DFT results

[OFR2] LaPtGe3 in P2/m, (100) surface, 12.7 Å film (remark: doubtful: it includes the strain energy of another functional's geometry): surface energy = 1.1 J/m²
[PBEsol] MgAu5Cu4 in P4/mmm, (101) surface, 12.4 Å film: surface energy = 1.5 J/m²
[HSEsol] tetragonal Cs2GeI4(1 0 0) surface in I4/mmm, 5.8-Å-thick slab (remark: doubtful: it includes the strain energy of another functional's geometry): surface energy = 0.1 J/m²
[AM05] monoclinic Cs2Ge3Te5(0 1 0) surface in C2/m, 4.3-Å-thick slab (remark: doubtful: it includes the strain energy of another functional's geometry): surface energy = 0.2 J/m²
[PET-MAD-S 1.6 (machine-learned potential)] trigonal Mg6Pd2Cu(11-20) surface in P-3m1, 9.1-Å-thick slab: surface energy = 0.9 J/m²
[HSE06] hexagonal V2AlN(11-20) surface in P6_3/mmc, 7.1-Å-thick slab (remark: doubtful: it includes the strain energy of another functional's geometry): surface energy = 2.4 J/m²
[BEEF-vdW] monoclinic PtAg2(1 0 0) surface in P2/m, 20.8-Å-thick slab (remark: doubtful: it includes the strain energy of another functional's geometry): surface energy = 0.9 J/m²
[r2SCAN] trigonal Ti6Ta2Mo(11-20) surface in P-3, 15.7-Å-thick slab: surface energy = 2.2 J/m²
[PET-OMat-S (machine-learned potential)] Pb4S3Se in P21/m, (100) surface, 7.9 Å film: surface energy = 0.3 J/m²
[HSE06] NaBeP in P4/nmm, (100) surface, 13.1 Å film: surface energy = 0.6 J/m²
[HSE06] CuCdGaS3 in Cm, (010) surface, 5.7 Å film: surface energy = 0.4 J/m²
[HSE06] monoclinic Sc8C2N3(1 1 0) surface in C2/m, 16.6-Å-thick slab (remark: doubtful: it includes the strain energy of another functional's geometry): surface energy = 1.7 J/m²
[PBEsol] orthorhombic perovskite SrNbO3(1 0 0) surface, 11.3-Å-thick slab: surface energy = 1.4 J/m²
[r2SCAN+D4] Na2TlAs in P21/m, (010) surface, 4.5 Å film: surface energy = 0.4 J/m²
[HSE06] tetragonal Pb3SnSe4(1 0 0) surface in I4/mmm, 15.2-Å-thick slab (remark: doubtful: it includes the strain energy of another functional's geometry): surface energy = 0.2 J/m²
[PBEsol] tetragonal CaCoF4(0 0 1) surface in I4_1/a, 8.2-Å-thick slab: surface energy = 0.5 J/m²
[HISS] tetragonal K2LiScCl6(1 0 0) surface in I4/m, 6.9-Å-thick slab (remark: doubtful: it includes the strain energy of another functional's geometry): surface energy = 0.2 J/m²
[PBEsol] monoclinic Ag2HgGeS3Te(0 1 0) surface in Cm, 4.0-Å-thick slab: surface energy = 0.4 J/m²
[PET-OMat-S (machine-learned potential)] tetragonal Ca2LaAu2(1 0 0) surface in P4/mbm, 11.8-Å-thick slab: surface energy = 0.7 J/m²
[GAM] beta-Nb2C(11-20) surface, 5.4-Å-thick slab (remark: doubtful: it includes the strain energy of another functional's geometry): surface energy = 3.3 J/m²
[HSE06] Sr2HfPbO6 in P21/c, (010) surface, 8.8 Å film: surface energy = 1.1 J/m²
[EAM (force field)] cubic CoAl12(0 0 1) surface in Im-3, 3.7-Å-thick slab: surface energy = 1.3 J/m²
[MACE-MPA-0 (machine-learned potential)] rhombohedral Sr2IrZn(11-20) surface in R3m, 15.1-Å-thick slab: surface energy = 0.6 J/m²
[r2SCAN] cubic CoNiAs(1 1 0) surface in F-43m, 9.5-Å-thick slab: surface energy = 1.5 J/m²
[EAM (force field)] Pt7Ag4 in C2/m, (001) surface, 13.4 Å film: surface energy = 2.5 J/m²
[MACE-MPA-0 (machine-learned potential)] tetragonal RhAg8(1 1 0) surface in I4/mmm, 12.0-Å-thick slab: surface energy = 0.8 J/m²
[HISS] CaY2Ru in P4/mmm, (110) surface, 4.8 Å film (remark: doubtful: it includes the strain energy of another functional's geometry): surface energy = 1.0 J/m²
[r2SCAN+D3(BJ)-ATM] tetragonal Nb5Al3(1 0 1) surface in I4/mcm, 4.5-Å-thick slab: surface energy = 2.4 J/m²
[HSE12s] monoclinic Zr3Cr2N5(1 0 0) surface in C2/m, 8.8-Å-thick slab (remark: doubtful: it includes the strain energy of another functional's geometry): surface energy = 1.8 J/m²
[r2SCAN+SOC] orthorhombic Zn3S2Se(1 1 0) surface in Cmc2_1, 11.3-Å-thick slab: surface energy = 0.5 J/m²
[PET-OMat-S (machine-learned potential)] orthorhombic TiW2NbO8(0 1 0) surface in Cmm2, 3.4-Å-thick slab: surface energy = 0.9 J/m²
[EAM (force field)] orthorhombic Ni3Al2(1 0 0) surface in Fdd2, 8.4-Å-thick slab: surface energy = 1.9 J/m²